Task: estimate the ωB97M-V//ωB97X-D3(BJ) result for gaseous Mg(NHMe)(NEtMe) (name: (ethylmethylamido)(methylamido)magnesium).
Answer: contribution of nitrogen 2p atomic orbitals to the molecular orbital that loses an electron on vertical ionization 77 %, contribution of hydrogen 1s atomic orbitals to the molecular orbital that loses an electron on vertical ionization 19 % and root-mean-square radius of the orbital emptied on vertical ionisation 1.5 Å